DFT results

compound  system  functional  remark  result
H interstitial near the amorphous HfO$_{2}$/amorphous Al$_{2}$O$_{3}$ interface  1.1 Å into the amorphous Al2O3 from interface 1, bonded to 1 O at charge +1, bonded to 1 Al + 1 Hf at charge -1  HSE06 hybrid DFT  one site in one model; a metastable level; this method missed its lab check; includes rebonding  charge transition level above the a-HfO$_{2}$ VBM for 0 → -1, at the fixed geometry of the initial charge state 4.53 eV; E$_{relax}$ after vertical transition (0 → -1) 2.50 eV; charge transition level above the a-HfO$_{2}$ VBM for -1 → 0, at the fixed geometry of the initial charge state 0.16 eV; E$_{relax}$ after vertical transition (-1 → 0) 1.87 eV; ΔQ (0/-1) 5.6 amu^½ Å
Hf-site W near the a-HfO$_{2}$/a-SiO$_{2}$ interface  0.3 Å into the amorphous HfO2 from interface 2, at a site bonded to 7 O  HSE06 hybrid DFT  one site in one model; includes a wider rearrangement of the stack; not converged with the cell's size; this method missed its lab check; includes rebonding  charge transition level above the a-HfO$_{2}$ VBM for -1 → -2, at the fixed geometry of the initial charge state 5.72 eV; E$_{relax}$ after vertical transition (-1 → -2) 1.51 eV; charge transition level above the a-HfO$_{2}$ VBM for -2 → -1, at the fixed geometry of the initial charge state 1.68 eV; E$_{relax}$ after vertical transition (-2 → -1) 2.53 eV; ΔQ (-1/-2) 22.8 amu^½ Å